DFT results

We ran PBEsol on HSE06 geometries on a native O interstitial adjacent to a H interstitial in monoclinic zirconia (P2_1/c) (charge 0, spin 1/2, about C1 symmetry, nucleus: Zr with 8 O at 2.06 to 2.36 Å, 4.26 Å from the atom with the most spin) (remark: this charge is never the stable one) and found that its quadrupolar coupling constant of ⁹¹Zr is -28.9 MHz and its Voronoi atomic spin population ρ is 0.012 electrons.
We ran PBEsol on HSE06 geometries on an oxygen divacancy in ordered Hf0.5Zr0.5O2 (Pc) (polar orthorhombic phase, Hf and Zr in alternate (001) planes, charge +1, spin 1/2, on the O site with 1 Hf and 2 Zr at a mean 2.11 Å and the O site with 2 Hf and 2 Zr at a mean 2.19 Å, about C1 symmetry, nucleus: Zr with 5 O at 2.03 to 2.29 Å, 3.93 Å from the atom with the most spin) and found that its quadrupolar coupling constant of ⁹¹Zr is -32.7 MHz and its Voronoi atomic spin population ρ is 0.154 electrons.